Co2FeMnS4 in I-4, #82 was studied in DFT (r2SCAN), where its total magnetic moment per atom equals 0.12 μB/atom.
Ru3Ta7O20 in Cmmm was studied in DFT (r2SCAN), where its total magnetic moment per atom equals 0.00 μB/atom.
Within DFT (r2SCAN), Ge5Mo3 in P-4n2, #118 is found to have a total magnetic moment per atom of 0.00 μB/atom.
B4Fe3Mo in Pmmn, #59 was studied in DFT (r2SCAN) (remark: the magnetic order is undecided), where its total magnetic moment per atom equals 0.00 μB/atom.
Within r²SCAN+rVV10, AgGaMg2Te4 in I-42m, #121 is found to have a total magnetic moment per atom of 0.00 μB/atom.
B12Ir2Ni11 in C2/m, #12 was studied in DFT (r2SCAN), where its total magnetic moment per atom equals 0.00 μB/atom.
Within r²SCAN+rVV10, As4Th3 in Pnma, #62 is found to have a total magnetic moment per atom of 0.00 μB/atom.
Hg3CdO4 in C2 was studied in r²SCAN+rVV10, where its total magnetic moment per atom equals 0.00 μB/atom.
PbSe2Sn in Cm, #8 was studied in vdW-DF3-opt2, where its total magnetic moment per atom equals 0.00 μB/atom.
Within DFT (r2SCAN), In17Mo2NbO36Tc in P1, #1 (remark: the magnetic order is undecided) is found to have a total magnetic moment per atom of 0.05 μB/atom.
CaTbGe3 in P21/m was studied in DFT (r2SCAN) (remark: 4f moments left out), where its total magnetic moment per atom equals 0.00 μB/atom.
Al7N12Zr18 in Pmma, #51 was studied in DFT (PBEsol), where its total magnetic moment per atom equals 0.00 μB/atom.